| Compound | Symmetry | System | Method | Result |
|---|---|---|---|---|
| monoclinic Ge5C | P2_1, no. 4 | under uniaxial strain of +4.5% in the [010] direction | PET-MAD-S 1.6 (machine-learned potential) | lowest optical phonon at the zone centre (negative if imaginary) 57.90 cm⁻¹ |
| orthorhombic Al4NAs3 | Amm2, no. 38 | +2% biaxial strain parallel to (010) | PET-OMAD-S (machine-learned potential) | energy relative to the unstrained cell 7.119 meV/atom; mean in-plane stress, positive in tension 2.927 GPa |